DFT results

When AgPtSe$_{2}$ [P$\bar{3}$] is calculated with r2SCAN+rVV10, the average volume per atom is 20.1 Å^3/atom.